Computed values

Crystal, Space group, Method, Result
NaSr2AlP3, C2/m, DFT-r2SCAN, hull distance 0.0 meV/atom; cohesive energy per atom 3.70 eV atom⁻¹; ρ_calc 3.14 g/cc
Ni9AlSn2, P4/mmm, DFT-r2SCAN, product of resistivity and electron mean free path along the least favourable axis 52.8 ×10⁻¹⁶ Ω m²
Zr5NiAs3, P6_3/mcm, DFT-r2SCAN, product of resistivity and electron mean free path along the least favourable axis 35.0 ×10⁻¹⁶ Ω m²
Na2Mn2(C2O4)3·2H2O, P2_1/c, r²SCAN+U+rVV10, "B/G 2.73; longitudinal sound velocity 4.47 km s⁻¹; shear wave velocity 2.22 km s⁻¹; mean acoustic wave velocity 2.49 km s⁻¹; Debye characteristic temperature 329 K; κL,min 0.98 W/m-K"
ordered RbMg0.5Zn0.5Bi, Ibam, r²SCAN+rVV10, occupation n_6p per Bi atom 4.7; DOS-weighted average of E − E_VBM over occupied Bi 6p states -1.82 eV
BaAu2Bi2, P4/nmm, r²SCAN+rVV10, volume 28.6 Å³/atom
LaInO3, Imma, DFT-r2SCAN, stiffness coefficient c11 234 GPa; stiffness coefficient c12 91.6 GPa; stiffness coefficient c13 120 GPa; stiffness coefficient c22 200 GPa; stiffness coefficient c23 122 GPa; stiffness coefficient c33 301 GPa
Ba3Zr2O6, I4/mmm, DFT-r2SCAN, electric field gradient (EFG) Vzz at zirconium nuclei 8.20 ×10²¹ V/m²; asymmetry parameter of the electric field gradient at Zr 0.00; modulus of the zirconium nuclear quadrupole coupling e²Qq/h 34.9 MHz; Zr NQR frequency ν_NQR (highest line) 10.5 MHz